Q: What does DFT (r2SCAN) give for Ag6Au5Sb (space group Immm, no. 71)?
A: The unscreened plasma energy of the conduction electrons is 5.99 eV, the lowest principal unscreened plasma frequency is 5.09 eV, the −ε_1/ε_2 at 633 nm is 1.3, the α_s (opaque sample) is 22 %, the daylight transmission at 10 nm thickness is 31 % and the hyperbolic spectral bandwidth Δ(ħω) is 0.00 eV.

Q: What does DFT (r2SCAN) give for Fr2NaCdF6 (space group Fm-3m, no. 225)?
A: The plasma frequency is 0.68 eV, the Fermi-surface rms average of v_F is 0.64 ×10⁵ m/s, the interconnect figure of merit ρλ is 79.7 ×10⁻¹⁶ Ω m² and the current spin polarization is -100 %.

Q: What does DFT (r2SCAN) give for UIr2 (space group Fd-3m)?
A: The electronic DOS at the Fermi energy is 1.34 per eV per atom.

Q: What does DFT (r2SCAN) give for triclinic bikitaite (LiAlSi2O6·H2O)?
A: The 24 component of the elastic stiffness tensor in Voigt notation is -10.9 GPa, the 25 component of the elastic stiffness tensor in Voigt notation is 3.5 GPa, the 26 component of the elastic stiffness tensor in Voigt notation is -1.8 GPa, the 34 component of the elastic stiffness tensor in Voigt notation is -3.9 GPa, the 35 component of the elastic stiffness tensor in Voigt notation is 1.3 GPa and the 36 component of the elastic stiffness tensor in Voigt notation is -0.7 GPa.

Task: estimate the DFT (r2SCAN) result for Ba2GaAl4Ge3 (space group P-4m2, no. 115).
Answer: d_NN(Al–Ge) 2.66 Å, d_NN(Ga–Al) 2.66 Å and d_NN(Ba–Ga) 3.43 Å

Task: estimate the DFT (r2SCAN) result for YPtB4 (space group I4/mmm, no. 139).
Answer: plasma frequency 2.65 eV, Fermi-surface rms average of v_F 4.20 ×10⁵ m/s, interconnect figure of merit ρλ 31.2 ×10⁻¹⁶ Ω m², ω_p,min 2.48 eV, largest principal value of ω_p 2.95 eV and figure of merit ρλ along the optimal transport axis 25.9 ×10⁻¹⁶ Ω m²

Q: What does DFT (r2SCAN) give for Y3NiAlS7 (space group P6_3, no. 173)?
A: The electron density-of-states effective mass is 7.0 m0, the effective density of states in the conduction band at 300 K is 4.7e+20 cm⁻³, the ΔE to next CB (same spin) is 0.00 eV, the hole effective mass m_h* is 2.6 m0, the DOS effective mass m*_DOS (holes) is 6.5 m0 and the valence band effective density of states N_v at 300 K is 4.2e+20 cm⁻³.

Q: What does DFT (r2SCAN) give for LaAuGa2 (space group Cmcm)?
A: The La-site V_zz is 5.44 ×10²¹ V/m², the La-site field-gradient asymmetry parameter is 0.00, the absolute value of the nuclear quadrupole coupling constant of lanthanum is 27.1 MHz and the highest zero-field quadrupole resonance frequency of the La nuclei is 5.81 MHz.

Q: What does DFT (r2SCAN) give for Mn2NbAl (space group P4/mmm)?
A: The real part of the relative permittivity at 633 nm is 4.4 and the imaginary dielectric function ε_2(633 nm) is 19.

Task: estimate the hybrid DFT (HSE06) result for NaCrO(PO4) (space group C2/c, no. 15).
Answer: maximum absolute local magnetic moment on Cr (atomic-sphere integration) 1.74 μB and maximum absolute local magnetic moment on O (atomic-sphere integration) 0.20 μB

Q: What does r2SCAN+rVV10 give for PbLu2Te4 (space group P2/m, no. 10)?
A: The energy spacing of the two uppermost valence bands is 0.00 eV.

Task: estimate the r2SCAN+rVV10 result for Sc5GeTe5 (space group C2/m, no. 12).
Answer: reflectance at 450 nm 39 %, reflectance at 550 nm 39 %, reflectance at 633 nm 38 % and reflectance at 650 nm 37 %